{"formula": "NaBC", "sg": "P63/mmc", "case": "-1.5% biaxial strain in the (0001) plane", "xc": "r2SCAN+D3(BJ)-ATM", "energy relative to the unstrained cell [meV/atom]": 8.036, "mean in-plane stress, positive in tension [GPa]": -9.484}
{"formula": "orthorhombic Mo₄CoNb", "sg": "#35", "case": "biaxially strained by +2.4% in the (001) plane, cell otherwise fixed", "xc": "PET-MAD-S 1.6 (machine-learned potential)", "energy relative to the unstrained cell [meV/atom]": 21.56, "mean in-plane stress, positive in tension [GPa]": 9.347}
{"formula": "rhombohedral Zn₂CdBe₂S₅", "sg": "#160", "case": "+1% (112̄0) biaxial strain", "xc": "MACE-MPA-0 (machine-learned potential)", "energy relative to the unstrained cell [meV/atom]": 1.690, "mean in-plane stress, positive in tension [GPa]": 1.419}
{"formula": "LaScPt2Zn", "sg": "I-4m2", "case": "+3% biaxial strain in the (001) plane, other dimensions held", "xc": "PET-OMAD-S (machine-learned potential)", "energy relative to the unstrained cell [meV/atom]": 23.13, "mean in-plane stress, positive in tension [GPa]": 5.693}
{"formula": "monoclinic SnAg₅", "sg": "#5", "case": "-1% (100) biaxial strain", "xc": "PET-MAD-S 1.6 (machine-learned potential)", "energy relative to the unstrained cell [meV/atom]": 1.218, "mean in-plane stress, positive in tension [GPa]": -1.080}
{"formula": "orthorhombic ordered MgZn₀.₅Cd₀.₅PtO₄", "sg": "#44", "case": "+0.5% [010] uniaxial strain", "xc": "MACE-MPA-0+D3(BJ) (machine-learned potential)", "energy relative to the unstrained cell [meV/atom]": 0.161, "uniaxial stress, positive in tension [GPa]": 0.884}
{"formula": "kesterite-type SnZnCu₂Se₄", "case": "+0.5% (100) biaxial strain", "xc": "DFT (PBEsol)", "energy relative to the unstrained cell [meV/atom]": 0.242, "mean in-plane stress, positive in tension [GPa]": 0.342}
{"formula": "rhombohedral Ga₃RuCaLi", "sg": "#160", "case": "-1.5% (0001) biaxial strain", "xc": "r2SCAN meta-GGA", "remark": "doubtful: two programs disagree under PBEsol", "energy relative to the unstrained cell [meV/atom]": 3.713}
{"formula": "LiHg2BSe4", "sg": "I-4", "case": "-3% biaxial strain in the (001) plane", "xc": "DFT (PBEsol)", "energy relative to the unstrained cell [meV/atom]": 9.137, "mean in-plane stress, positive in tension [GPa]": -2.261}
{"formula": "delafossite AlAgO₂", "sg": "#166", "case": "-0.75% (101̄0) biaxial strain", "xc": "r2SCAN meta-GGA", "energy relative to the unstrained cell [meV/atom]": 1.907, "mean in-plane stress, positive in tension [GPa]": -3.458}
{"formula": "ecandrewsite (TiZnO₃)", "case": "+2.4% (0001) biaxial strain", "xc": "r2SCAN meta-GGA", "energy relative to the unstrained cell [meV/atom]": 15.39, "mean in-plane stress, positive in tension [GPa]": 9.778}
{"formula": "hexagonal GaInO₃", "case": "-0.8% (112̄0) biaxial strain", "xc": "r2SCAN meta-GGA", "energy relative to the unstrained cell [meV/atom]": 1.282, "mean in-plane stress, positive in tension [GPa]": -2.298}
{"formula": "tetragonal Mg₃BN₃", "sg": "#123", "case": "-2.4% [001] uniaxial strain", "xc": "r2SCAN meta-GGA", "energy relative to the unstrained cell [meV/atom]": 5.360, "uniaxial stress, positive in tension [GPa]": -6.771}
{"formula": "monoclinic ordered In₀.₈Al₀.₂Sb₀.₆P₀.₄", "sg": "#8", "case": "+0.5% (001) biaxial strain", "xc": "DFT (PBEsol)", "energy relative to the unstrained cell [meV/atom]": 0.359, "mean in-plane stress, positive in tension [GPa]": 0.386}
{"formula": "thortveitite-type Sc₂Ge₂O₇", "case": "+3% (100) biaxial strain", "xc": "optB88-vdW", "energy relative to the unstrained cell [meV/atom]": 13.14, "mean in-plane stress, positive in tension [GPa]": 5.374}
{"formula": "Cs2HgGeSe4", "sg": "I-42m", "case": "-3.6% uniaxial strain along [110]", "xc": "DFT-LDA", "energy relative to the unstrained cell [meV/atom]": 2.124, "uniaxial stress, positive in tension [GPa]": -0.619}